DFT results

| Crystal | Case | Theory | Remark | Initial-state In 1s core-level binding energy shift relative to the In average in the defect-free film [eV] | Change in the atom's initial-state In 1s binding energy on introducing the defect [eV] |
|---|---|---|---|---|---|
| amorphous oxide with a metal composition of In:Ga:Zn = 3:2:1 | In atom (neighbours O at 2.08, 2.11, 2.13, 2.31 and 2.41 Å; H at 1.94 Å; nearest metal In at 3.12 Å; 1.94 Å from the defect) at an O vacancy holding two H (charge +2; as one H on metal and a hydroxyl; the missing O was bonded to 3 In and 1 Ga; nearest metals In at 2.1 Å, In at 2.2 Å, Ga at 2.4 Å, In at 2.4 Å and Ga at 3.7 Å) | r2SCAN | not checked against measurements; a learned potential made the glass; without the cell's charged background, about 0.2 eV higher per unit of positive charge; with the core hole its sign may differ | 0.28 | 0.34 |
| amorphous InZnO_x (In/Zn = 2/1) | In atom (bonded to 6 O; 3.34 Å from the defect) at an O vacancy holding one H (charge -1; as H on metal; the missing O was bonded to 2 In and 2 Zn; nearest metals Zn at 1.8 Å, In at 1.8 Å, Zn at 2.3 Å, In at 2.3 Å and Zn at 3.3 Å) | r2SCAN | not checked against measurements; a learned potential made the glass; the structure isn't a minimum in HSE06; it may ionize in a larger cell; metals trap two of the electrons, and in HSE06 such forms are almost never as stable as charge +1; without the cell's charged background, about 0.2 eV higher per unit of positive charge; with the core hole its sign may differ | 0.12 | 0.20 |
| amorphous InGaZnO4 of low density (5.53 g/cm³) | In atom (bonded to 5 O; 3.30 Å from the defect) at an O vacancy with one H 2.2 Å away (charge -1; as H on metal; the missing O was bonded to 2 In and 1 Ga; the metals nearest to the vacant site are In at 1.4 Å, In at 1.9 Å, Ga at 2.9 Å, Zn at 3.0 Å and Ga at 3.1 Å) | r2SCAN | not checked against measurements; a learned potential made the glass; it may ionize in a larger cell; metals trap two of the electrons, and in HSE06 such forms are almost never as stable as charge +1; without the cell's charged background, about 0.2 eV higher per unit of positive charge; with the core hole its sign may differ | 0.03 | -0.02 |
| amorphous InGaO_x (In/Ga = 3/1) | In atom (bonded to 5 O and 1 H; to 5 O without the defect; 1.96 Å from the defect) at an O vacancy holding two H (charge +2; as one H on metal and a hydroxyl; the missing O was bonded to 3 In and 1 Ga; nearest metals Ga at 2.0 Å, In at 2.1 Å, In at 2.2 Å, In at 2.4 Å and In at 3.6 Å) | r2SCAN | not checked against measurements; a learned potential made the glass; without the cell's charged background, about 0.2 eV higher per unit of positive charge; with the core hole its sign may differ | 0.46 | 0.23 |
| amorphous oxide with a metal composition of In:Ga:Zn = 2:1:2 | In atom (bonded to 7 O; 3.79 Å from the defect) at an O vacancy holding one H (charge +1; as H on metal; the missing O was bonded to 1 Ga and 3 Zn; nearest metals Zn at 2.0 Å, Zn at 2.2 Å, Ga at 2.3 Å, Zn at 2.7 Å and Zn at 3.3 Å) | r2SCAN | not checked against measurements; a learned potential made the glass; without the cell's charged background, about 0.2 eV higher per unit of positive charge; with the core hole its sign may differ | -0.01 | 0.04 |
| amorphous In-Ga oxide (In:Ga = 2:1) | In atom (bonded to 6 O; 3.80 Å from the defect) at an O vacancy holding one H (charge +1; as H on metal; the missing O was bonded to 2 In and 2 Ga; nearest metals In at 1.9 Å, Ga at 2.0 Å, In at 2.1 Å, Ga at 2.9 Å and Ga at 3.6 Å) | r2SCAN | not checked against measurements; a learned potential made the glass; includes a lasting rearrangement of the glass; without the cell's charged background, about 0.2 eV higher per unit of positive charge; with the core hole its sign may differ | 0.10 | -0.15 |
| amorphous InZnO_x (In/Zn = 5/1) | In atom (bonded to 6 O; 2.82 Å from the defect) at interstitial H (charge -1; as a hydroxyl; nearest metals Zn at 2.2 Å, In at 2.3 Å, In at 2.6 Å, In at 2.8 Å and In at 3.4 Å) | r2SCAN | not checked against measurements; a learned potential made the glass; it may ionize in a larger cell; metals trap two of the electrons, and in HSE06 such forms are almost never as stable as charge +1; without the cell's charged background, about 0.2 eV higher per unit of positive charge; with the core hole its sign may differ | -0.02 | 0.00 |
| amorphous In-Ga oxide (In:Ga = 1:2) | In atom (bonded to 6 O; 3.88 Å from the defect) at an O vacancy (charge +2; the missing O was bonded to 1 In and 2 Ga; nearest metals Ga at 2.1 Å, In at 2.1 Å, Ga at 2.2 Å, Ga at 2.6 Å and Ga at 3.4 Å) | r2SCAN | not checked against measurements; a learned potential made the glass; without the cell's charged background, about 0.2 eV higher per unit of positive charge; with the core hole its sign may differ | -0.17 | 0.02 |
| amorphous In-Ga-Zn oxide (In:Ga:Zn = 2:1:1) | In atom (bonded to 6 O; 3.78 Å from the defect) at an O vacancy with one H 2.6 Å away (charge -1; as H on metal; the missing O was bonded to 3 In; the metals nearest to the vacant site are In at 1.7 Å, In at 1.8 Å, In at 2.3 Å, In at 3.1 Å and Ga at 3.4 Å) | r2SCAN | not checked against measurements; a learned potential made the glass; it may ionize in a larger cell; metals trap two of the electrons, and in HSE06 such forms are almost never as stable as charge +1; without the cell's charged background, about 0.2 eV higher per unit of positive charge; with the core hole its sign may differ | 0.29 | -0.09 |
| amorphous oxide with a metal composition of In:Ga:Zn = 3:1:1 | In atom (neighbours O at 2.05, 2.09, 2.15 and 2.18 Å; H at 1.81 Å; nearest metal Zn at 3.08 Å; 1.81 Å from the defect) at interstitial H (charge -1; as H on metal; nearest metals In at 1.8 Å, In at 1.9 Å, In at 3.1 Å, In at 3.3 Å and Ga at 3.4 Å) | r2SCAN | not checked against measurements; a learned potential made the glass; usually not the lowest form at this charge; without the cell's charged background, about 0.2 eV higher per unit of positive charge; with the core hole its sign may differ | -0.15 | -0.09 |
| amorphous oxide with a metal composition of In:Ga:Zn = 2:3:1 | In atom (bonded to 6 O; 3.50 Å from the defect) at an O vacancy with one H 2.5 Å away (charge -1; as H on metal; the missing O was bonded to 2 In, 1 Ga and 1 Zn; the metals nearest to the vacant site are In at 1.6 Å, Ga at 1.7 Å, Zn at 2.3 Å, In at 2.6 Å and In at 3.5 Å) | r2SCAN | not checked against measurements; a learned potential made the glass; metals trap two of the electrons, and in HSE06 such forms are almost never as stable as charge +1; without the cell's charged background, about 0.2 eV higher per unit of positive charge; with the core hole its sign may differ | -0.52 | -0.12 |
| amorphous In2O3 (a-In2O3) | In atom (bonded to 5 O; 3.43 Å from the defect) at an O vacancy (charge 0; the missing O was bonded to 4 In; nearest metals In at 2.0 Å, In at 2.2 Å, In at 2.5 Å, In at 2.5 Å and In at 3.4 Å) | r2SCAN | not checked against measurements; a learned potential made the glass; it may ionize in a larger cell; with the core hole its sign may differ | 0.22 | 0.03 |